Calculated properties

Calculations on an As dangling bond (backed by one As, one Ga and one In) with added OH near the interface of Al2O3 on As-terminated In0.5Ga0.5As(001) (1.3 Å into the In0.5Ga0.5As from interface 2, the lower As-terminated (001) face of In0.5Ga0.5As against Al2O3) with TASK (remark: one site in one model; shallow levels aren't counted; a lower structure may be missing; the passivant doesn't stay bonded at the defect; the defect moves or rebonds away from this site; its depth differs with its charge) yield a stable charge across the gap of In0.5Ga0.5As of -2 e.